When a film of SrGeO$_{3}$(11$\bar{1}$) (C2/c) on Bi$_{2}$O$_{2}$Te(112) (I4/mmm) is calculated with r²SCAN+rVV10, the interfacial work of separation is 0.60 J/m2, the shortest interatomic distance across the interface is 2.28 Å and the potential step due to the interface dipole is -0.12 eV.

We ran r²SCAN+rVV10 on monolayer WS2 on Sc(0001) and found that its work of separation without relaxation is 1.988 J/m2, its interfacial spacing is 2.166 Å, its contact work function is 3.704 eV and its E$_{vac}$(with sheet) − E$_{vac}$(without sheet) is 0.789 eV.

We ran r²SCAN with HSE06 band edges on TiN on InGaP$_{2}$(110) (remark: this method failed a lab check: a barrier's change between two contacts on one III–V crystal; this method failed a lab check: a barrier's change between two nitrides or other such compounds on Si or Ge) and found that its n-type Schottky barrier is 0.60 eV and its p-type Schottky barrier is 1.13 eV.

We ran r2SCAN on La on GaN(10-10) and found that its interfacial energy γ is -1.02 J/m2.